With r²SCAN, we obtain for a freestanding [111]-oriented nanowire, 0.47 nm in diameter, of tungsten (No. 229) (3 atoms/cell) (remark: magnetic here, unlike the bulk, perhaps spuriously; functionals differ widely on its moments; another spin state competes) a largest atomic magnetic moment of 0.31 μB and a net sum of the atomic magnetic moments (per 3-atom cell) of 0.93 μB.

With RPBE on rescaled r2SCAN geometries, we obtain for a freestanding [110]-oriented nanowire, 0.63 nm in diameter, of rhodium (No. 225) (6 atoms/cell) (remark: functionals differ widely on its moments) a largest atomic magnetic moment of 0.62 μB, a lowest atomic magnetic moment (negative if opposed to the largest) of -0.62 μB and a net sum of the atomic magnetic moments (per 6-atom cell) of 0.00 μB.

With r²SCAN, we obtain for decohesion at a (111) layer of interstitial lithium atoms in silicon (No. 227) (1.95 Li atoms/nm² (1 per 4 primitive surface cells), charge-neutral supercell, cleaved between atomic layers 2.36 Å apart) a largest atomic magnetic moment (at a rigid opening of 1.4 Å) of 0.06 μB, a largest atomic magnetic moment (at a rigid opening of 2.2 Å) of 0.24 μB and a largest atomic magnetic moment (rigidly separated, far apart) of 0.26 μB.

With GGA-PBEsol, we obtain for cleavage along a (0001) plane doped with Se at Co sites in cobalt (No. 194) (4.78 Se atoms/nm² (1 per 4 primitive surface cells), charge-neutral supercell, cleaved between atomic layers 1.98 Å apart) a largest atomic magnetic moment (at a rigid opening of 0.25 Å) of 1.67 μB, a largest atomic magnetic moment (at a rigid opening of 0.45 Å) of 1.70 μB, a largest atomic magnetic moment (at a rigid opening of 0.51 Å) of 1.71 μB, a largest atomic magnetic moment (at a rigid opening of 0.65 Å) of 1.72 μB, a largest atomic magnetic moment (at a rigid opening of 0.9 Å) of 1.74 μB and a largest atomic magnetic moment (at a rigid opening of 1.4 Å) of 1.76 μB.

Calculations on a free-standing 0.94 nm diameter [10-10] nanowire of Ru (P63/mmc) (24 atoms per repeat) with PBEsol on rescaled r2SCAN geometries (remark: functionals differ widely on its moments) yield a largest atomic magnetic moment of 0.00 μB.

With r²SCAN, we obtain for a freestanding [100]-oriented nanowire, 0.79 nm in diameter, of niobium (No. 229) (9 atoms/cell) (remark: magnetic here, unlike the bulk, perhaps spuriously; functionals differ widely on its moments; another spin state competes) a largest atomic magnetic moment of 0.48 μB, a lowest atomic magnetic moment (negative if opposed to the largest) of 0.03 μB and a net sum of the atomic magnetic moments (per 9-atom cell) of 2.47 μB.

With PBEsol on rescaled r2SCAN geometries, we obtain for a freestanding [110]-oriented nanowire, 0.83 nm in diameter, of tantalum (No. 229) (14 atoms/cell) (remark: functionals differ widely on its moments) a largest atomic magnetic moment of 0.00 μB.

With r²SCAN, we obtain for a free-standing 0.96 nm diameter [0001] nanowire of MoP (P-6m2) (16 atoms per repeat, as Mo8P8) (remark: magnetic here, unlike the bulk, perhaps spuriously; functionals differ widely on its moments) a largest atomic magnetic moment of 1.30 μB, a lowest atomic magnetic moment (negative if opposed to the largest) of -1.07 μB and a net sum of the atomic magnetic moments (per 16-atom cell) of 0.70 μB.

Calculations on a freestanding [100]-oriented nanowire, 0.82 nm in diameter, of ruthenium aluminide (No. 221) (modeled as a periodic Al6Ru6 cell of 12 atoms) with RPBE on rescaled r2SCAN geometries (remark: functionals differ widely on its moments) yield a largest atomic magnetic moment of 0.42 μB, a lowest atomic magnetic moment (negative if opposed to the largest) of -0.13 μB and a net sum of the atomic magnetic moments (per 12-atom cell) of 0.96 μB.

Calculations on a freestanding [111]-oriented nanowire, 0.75 nm in diameter, of cobalt monosilicide (No. 198) (modeled as a periodic Co16Si16 cell of 32 atoms) with RPBE on rescaled r2SCAN geometries (remark: partly reconstructed from the ideal cut; a lower magnetic state may have been missed) yield a largest atomic magnetic moment of 1.63 μB, a lowest atomic magnetic moment (negative if opposed to the largest) of -0.04 μB and a net sum of the atomic magnetic moments (per 32-atom cell) of 9.69 μB.

Calculations on a free-standing 0.21 nm thick (110) film of RhAl (Pm-3m) (1 atomic layer) with r²SCAN (remark: magnetic here, unlike the bulk, perhaps spuriously) yield a largest atomic magnetic moment of 0.58 μB, a lowest atomic magnetic moment (negative if opposed to the largest) of -0.01 μB and a net sum of the atomic magnetic moments (per 2-atom cell) of 0.57 μB.

With PBEsol on rescaled r2SCAN geometries, we obtain for a freestanding [110]-oriented nanowire, 0.43 nm in diameter, of tantalum arsenide (No. 109) (modeled as a periodic Ta2As2 cell of 4 atoms) a largest atomic magnetic moment of 0.63 μB, a lowest atomic magnetic moment (negative if opposed to the largest) of -0.63 μB and a net sum of the atomic magnetic moments (per 4-atom cell) of 0.00 μB.

Calculations on an isolated 1.75 nm thick (11-20) slab of tungsten carbide (No. 187) (12 ML thick) with r²SCAN (remark: magnetic here, unlike the bulk, perhaps spuriously; functionals differ widely on its moments) yield a largest atomic magnetic moment of 0.16 μB, a lowest atomic magnetic moment (negative if opposed to the largest) of -0.02 μB and a net sum of the atomic magnetic moments (per 24-atom cell) of 0.26 μB.

With RPBE on rescaled PBEsol geometries, we obtain for a freestanding [110]-oriented nanowire, 0.46 nm in diameter, of cobalt aluminide (No. 221) (modeled as a periodic Al3Co3 cell of 6 atoms) (remark: partly reconstructed from the ideal cut) a largest atomic magnetic moment of 1.66 μB, a lowest atomic magnetic moment (negative if opposed to the largest) of -0.04 μB and a net sum of the atomic magnetic moments (per 6-atom cell) of 3.25 μB.

With r²SCAN, we obtain for a freestanding [0001]-oriented nanowire, 0.62 nm in diameter, of tantalum nitride (No. 187) (modeled as a periodic Ta4N4 cell of 8 atoms) (remark: partly reconstructed from the ideal cut; magnetic here, unlike the bulk, perhaps spuriously) a largest atomic magnetic moment of 0.34 μB, a lowest atomic magnetic moment (negative if opposed to the largest) of -0.34 μB and a net sum of the atomic magnetic moments (per 8-atom cell) of 0.00 μB.

Calculations on an isolated 0.68 nm thick (110) slab of tungsten disilicide (No. 139) (slab of 3 atomic layers, ordered F adlayer (5.6 atoms/nm²) on the top surface) with PBEsol on rescaled r2SCAN geometries yield a largest atomic magnetic moment of 0.18 μB, a lowest atomic magnetic moment (negative if opposed to the largest) of 0.00 μB and a net sum of the atomic magnetic moments (per 10-atom cell) of 0.31 μB.